DFT results

[MACE-MPA-0 (machine-learned potential)] Cu4PdNiSn2 (space group Pmm2): formation enthalpy = -0.12 eV/atom
[PBE] TaSTe, sheet, +4% biaxial strain in its plane: DOS within ~0.2 eV of EF = 0.847 states/eV per atom, strain energy Es = 30.29 meV atom⁻¹, mean in-plane 2D stress (positive = tensile) = 3.143 N/m
[SevenNet-0 (machine-learned potential)] Ti2Nb2Co5Ni (space group P4/mmm), +1.5% uniaxial strain along [110]: average volume per atom = 13.3 Å³/atom
[r²SCAN+rVV10] ordered TaMoSe0.5Te3.5 (space group Pm): lattice parameter a = 6.404 Å, lattice parameter b = 3.514 Å, c-axis lattice parameter = 13.71 Å, volumetric mass density = 8.235 g/cm³, mean NN distance = 2.720 Å, β (conventional cell) = 93.93 °